Calculated properties

Task: estimate the DFT-r2SCAN result for Pt1 Rh2 Sb1 in Immm.
Answer: color coordinate L* 82, CIELAB a* 2, CIE 1976 b* coordinate 3 and C* (CIELAB color) 3

Q: What does DFT-r2SCAN give for Fe3 Ni2 in P4/mmm?
A: The color coordinate L* is 83, the CIELAB a* is -2, the CIE 1976 b* coordinate is 4 and the C* (CIELAB color) is 4.